Calculated properties

[r2SCAN] orthorhombic copper germanium selenide, substitutional Zn impurity at the Cu site, 10% Zn doping: a-axis length = 4.071 angstrom, unit-cell edge length b = 11.72 angstrom, c = 5.489 angstrom, doped-site bond distance d_avg, averaged over the 4 nearest neighbours = 2.466 angstrom, change in average atomic volume = 1.153 %
[r2SCAN] MgLa2GeO6 in R-3, rhombohedral, substitutional Ba impurity at the La site, 1 in every 6 substituted: a-axis length = 5.542 angstrom, c = 13.43 angstrom, doped-site bond distance d_avg, averaged over the 3 nearest neighbours = 2.651 angstrom, change in average atomic volume = 1.493 %
[r2SCAN] IrNi7GeSi7 in Pm, monoclinic: a-axis length = 5.194 angstrom, unit-cell edge length b = 3.358 angstrom, c = 11.39 angstrom
[HSE06] BiGa2AlN4 in Ama2, orthorhombic: a-axis length = 6.715 angstrom, unit-cell edge length b = 6.697 angstrom, c = 9.257 angstrom, mass per unit volume = 6.884 g/cc, nearest-neighbor distance averaged over all atoms = 1.987 angstrom, average bond length from Bi to its 4 closest atoms = 2.314 angstrom